First-principles data

r²SCAN gives ZrNb2Ge2 (P4/mbm) a formation energy per atom of -0.63 eV/atom.
r2SCAN+rVV10 gives RbPaF6 (Cmme) a formation energy per atom of -3.91 eV/atom.
r2SCAN+U gives V4O7F6 (R3, rhombohedral) a formation energy per atom of -2.51 eV/atom.
r²SCAN gives FeNaN (P4/nmm, tetragonal) a formation energy per atom of 0.01 eV/atom.
r²SCAN gives FeCuRb2F6 (Fm-3m, cubic) a formation energy per atom of -2.55 eV/atom.
r2SCAN+rVV10 gives FeLiP2S6 (C2, monoclinic) a formation energy per atom of -0.57 eV/atom.
r2SCAN+U gives Mn3Ni2O8 (C2/m, monoclinic) a formation energy per atom of -1.65 eV/atom.
r2SCAN+rVV10 gives Mn3Li2Te4 (C2/m, monoclinic) a formation energy per atom of -0.75 eV/atom.
r2SCAN+U gives CuNiO(SO4) (C2/m) a formation energy per atom of -1.29 eV/atom.
r²SCAN gives Ru5Li3Si2 (R-3m, rhombohedral) a formation energy per atom of -0.13 eV/atom.
r2SCAN+rVV10 predicts that La2GeI2 (P-3m1, trigonal) has a formation energy per atom of -1.49 eV/atom.
r2SCAN+rVV10 predicts that K3HTeO5 (P1, triclinic) has a formation energy per atom of -1.56 eV/atom.